DFT results

When BiMo$_2$O$_7$(O$_3$) (P2$_1$/m) is calculated with a test of r2SCAN+rVV10's magnetic order (no splitting calculated) (remark: not an altermagnet), the HSE06 mean altermagnetic band splitting is 0.000 eV. We ran revTPSS on the barium iron zinc arsenide BaFeZnAs$_2$ (P4/nmm) and found that its ρ is 6.40 g/cc and its electronic DOS g(E$_F$) is 0.09 per eV per atom. We ran DFT-r2SCAN on the Ta-Fe compound TaFe$_3$ (I$\bar{4}$2d) and found that its largest local moment is 3.15 μB, its magnetization is 1.47 T, its magnitude of the spin polarisation of the Fermi-level density of states is 4 % and its energy change from FM to the most stable non-FM ordering is 137 meV per magnetic atom. When the zinc vanadium oxide ZnV$_3$O$_6$ (P1) is calculated with r2SCAN+U, the E$_{form}$ is -2.33 eV per atom. When the yttrium molybdenum oxide Y$_2$MoO$_5$ (P4/m) is calculated with DFT-r2SCAN, the E$_{form}$ is -3.24 eV per atom. When Sr2ZnO2(SeO4) (I4/mcm) is calculated with DFT-r2SCAN, the calculated electronic band gap is 2.53 eV. We ran DFT-r2SCAN on the strontium nickel silicide SrNi$_4$Si (P2$_1$/m) and found that its E$_{form}$ is -0.29 eV per atom. We ran DFT-r2SCAN on Fe3Se2S (Pmmn) and found that its magnetic moment is 0.00 Bohr magnetons per atom. We ran r2SCAN+U on NiGeRuO$_5$ (P$\bar{1}$) and found that its average volume per atom is 10.2 Å³/atom. We ran r2SCAN+rVV10 on the aluminum niobium vanadium telluride Al$_2$NbVTe$_6$ (P1) and found that its ρ is 5.56 g/cc, its energy relative to competing phases is 97 meV atom⁻¹ and its cohesion energy is 3.89 eV per atom. When the manganese iron aluminum oxide Mn$_2$FeAlO$_6$ (R3) is calculated with r2SCAN+U (remark: the magnetic order is undecided), the largest local moment is 4.07 μB, the magnetization is 0.00 T and the energy change from FM to the most stable non-FM ordering is -45 meV per magnetic atom. When K2CdO(O2) (Cc) is calculated with r2SCAN+rVV10, the E$_{form}$ is -1.15 eV per atom.